Computed values

Task: estimate the r2SCAN result for vanadium incorporated on the zirconium sublattice in monoclinic O2Zr (charge +1).
Answer: Bader charge of Zr (one atom 3.8 Å from the defect's centre) 2.67 e, Bader charge of Zr (one atom 3.9 Å from the defect's centre) 2.66 e and Bader charge of O (one atom 4.2 Å from the defect's centre) -1.35 e

Task: estimate the r²SCAN+rVV10 result for single Zr atom on suspended h-BN monolayer with a tetravacancy centred on one N whose 6 edge atoms are substituted by O (where it lands).
Answer: Bader charge of Zr 0.73 e, Hirshfeld moment of Zr 2.21 μB, net spin moment 2 μB, shortest Zr-O distance 2.53 Å and shortest Zr-B distance 2.96 Å